[r2SCAN] B2Hf4InSn (space group P-6m2, #187): imaginary part of the interband dielectric function at 0.5 eV = 32, imaginary part of the interband dielectric function at 0.75 eV = 39, imaginary part of the interband dielectric function at 1 eV = 24, imaginary part of the interband dielectric function at 1.25 eV = 24, imaginary part of the interband dielectric function at 1.5 eV = 22, imaginary part of the interband dielectric function at 2 eV = 13
[r2SCAN] Pd8SZn2 (space group Immm, #71): imaginary part of the interband dielectric function at 0.5 eV = 61, imaginary part of the interband dielectric function at 0.75 eV = 48, imaginary part of the interband dielectric function at 1 eV = 40, imaginary part of the interband dielectric function at 1.25 eV = 29, imaginary part of the interband dielectric function at 1.5 eV = 25, imaginary part of the interband dielectric function at 2 eV = 22
[r2SCAN] SrY3Zn4 (space group P4/mmm): imaginary part of the interband dielectric function at 0.5 eV = 41, imaginary part of the interband dielectric function at 0.75 eV = 28, imaginary part of the interband dielectric function at 1 eV = 17, imaginary part of the interband dielectric function at 1.25 eV = 16, imaginary part of the interband dielectric function at 1.5 eV = 16, imaginary part of the interband dielectric function at 2 eV = 17
[r2SCAN] Ge2Mg2Rh (space group C2/m, #12): imaginary part of the interband dielectric function at 0.5 eV = 58, imaginary part of the interband dielectric function at 0.75 eV = 34, imaginary part of the interband dielectric function at 1 eV = 26, imaginary part of the interband dielectric function at 1.25 eV = 21, imaginary part of the interband dielectric function at 1.5 eV = 17, imaginary part of the interband dielectric function at 2 eV = 14
[r2SCAN] SrPd5Si3 (space group Cmcm): imaginary part of the interband dielectric function at 3 eV = 8.8, imaginary part of the interband dielectric function at 5 eV = 5.0
[r2SCAN] Si2Ta3 (space group P4/mbm, #127): imaginary part of the interband dielectric function at 0.5 eV = 61, imaginary part of the interband dielectric function at 0.75 eV = 48, imaginary part of the interband dielectric function at 1 eV = 37, imaginary part of the interband dielectric function at 1.25 eV = 28, imaginary part of the interband dielectric function at 1.5 eV = 28, imaginary part of the interband dielectric function at 2 eV = 21
[r2SCAN] Al3GaZr3 (space group C2/m, #12): imaginary part of the interband dielectric function at 0.5 eV = 66, imaginary part of the interband dielectric function at 0.75 eV = 36, imaginary part of the interband dielectric function at 1 eV = 25, imaginary part of the interband dielectric function at 1.25 eV = 23, imaginary part of the interband dielectric function at 1.5 eV = 21, imaginary part of the interband dielectric function at 2 eV = 17
[r2SCAN] Ga2Ge4La3 (space group C2/m, #12): imaginary part of the interband dielectric function at 0.5 eV = 40, imaginary part of the interband dielectric function at 0.75 eV = 29, imaginary part of the interband dielectric function at 1 eV = 27, imaginary part of the interband dielectric function at 1.25 eV = 24, imaginary part of the interband dielectric function at 1.5 eV = 23, imaginary part of the interband dielectric function at 2 eV = 18
[r2SCAN] Cr4FeV5 (space group P4/mmm, #123): imaginary part of the interband dielectric function at 0.5 eV = 49, imaginary part of the interband dielectric function at 0.75 eV = 31, imaginary part of the interband dielectric function at 1 eV = 27, imaginary part of the interband dielectric function at 1.25 eV = 20, imaginary part of the interband dielectric function at 1.5 eV = 21, imaginary part of the interband dielectric function at 2 eV = 23
[r2SCAN] BaIrAl9 (space group P63/mmc): imaginary part of the interband dielectric function at 3 eV = 19, imaginary part of the interband dielectric function at 5 eV = 5.4
[r2SCAN] AuMg4PdPt2 (space group R-3m, #166): imaginary part of the interband dielectric function at 0.5 eV = 104, imaginary part of the interband dielectric function at 0.75 eV = 44, imaginary part of the interband dielectric function at 1 eV = 20, imaginary part of the interband dielectric function at 1.25 eV = 9.8, imaginary part of the interband dielectric function at 1.5 eV = 7.2, imaginary part of the interband dielectric function at 2 eV = 10
[r2SCAN] AlBe3Ta2 (space group P63/mmc, #194): imaginary part of the interband dielectric function at 3 eV = 16, imaginary part of the interband dielectric function at 5 eV = 9.2